DFT results

Crystal & Symmetry & Case & Method & Minimum B–B nearest-neighbor distance [Å] & Minimum interatomic distance r$_{min}$ for B-Ir pairs [Å] & Minimum Ir–Ir nearest-neighbor distance [Å] \\
\hline
Ir & Fm-3m & B atoms dispersed at random in the lattice interstices, N$_{defects}$/N$_{sites}$ = 12.0/100 & PBEsol & 2.29 & 1.95 & 2.49 \\